Simulation summary

aluminum at the coincidence-lattice interface between Ru(0001) and the O-terminated (0001) face of α-quartz SiO2, A = 0.82 nm² per solute, coincidence lattice of 13:4 surface meshes, azimuthal rotation 13.9°, SiO2 strained by -0.9% and -0.9% by r2SCAN meta-GGA (remark: not checked against measurements; an idealized interface, with no sites tried inside the SiO2; may depend strongly on the coverage; the fracture surfaces are metastable; the bare oxygen-rich face may have a lower form) => free-surface segregation energy of a solute from a substitutional site in bulk Ru to the Ru fracture surface (negative if bound) -1.03 eV